First-principles data

GGA-PBEsol gives Sb(Se) (5-fold site) in monoclinic Fe2KRbSe4 in C2 (1 of 16 replaced) (remark: doubtful) a total magnetic moment per cell of 0.087 μB and a maximum local spin moment of 2.717 μB.
GGA-PBEsol predicts that the (100) tetragonal IrBa2O4 surface in I4/mmm (slab thickness = 4.0 Å) has a surface energy γ of 0.80 J/m^2.
GAM predicts that As(Si) in orthorhombic AlLa2Si in Pmc21 (1 of 8 replaced) (remark: doubtful: it includes the strain energy of another functional's geometry) has a substitutional energy of -0.96 eV.
r²SCAN gives Sb substituting for P (site 2 of 2) in Ta5As2P3 in P-6m2 (1 in 9) a lattice parameter along the a axis of 3.374 Å, a cell length c of 16.99 Å, a mean dopant-site bond length (CN = 6) of 2.690 Å and a change in cell volume per atom of 2.174 %.
TASK predicts that the (100) surface of LaPdGa2Si in Imm2 (12.5 Å film) has a workfunction of 3.60 eV.
HSE03 gives the (010) orthorhombic Ru2LaB2 surface in Fddd (slab thickness = 6.8 Å) a calculated bandgap energy of 0.00 eV.
r2SCAN+SOC gives neutral He(i) in monoclinic Pt4Sr2Si3 in C2 (36-atom supercell) a mean density of states in a window of roughly ±0.4 eV centred on EF of 0.471 states/eV per atom.
SG4 gives Pb(Ba) in triclinic CuCaBaO3 in P-1 (1 of 6 replaced) a mean density of states in a window of roughly ±0.4 eV centred on EF of 0.133 states/eV per atom.